DFT results

| Formula | Symmetry | Functional | Remark | W₂Mo₂S₅Se₃–Ta₂Mo₂S₅Se₃ mixing energy (Pm endmembers as reference) [meV/atom] |
|---|---|---|---|---|
| Mo₂WTaS₅Se₃ | Pm | r²SCAN+rVV10 | doubtful: it includes the strain energy of another functional's geometry | 5.909 |